We ran DFT (PBEsol) on Cu2Sb-type manganese aluminum germanide (P4/nmm) and found that its net spin moment is 0.58 μB/atom. In the lab, it shows a saturation moment per atom of 0.567 μB (Cu2Sb type).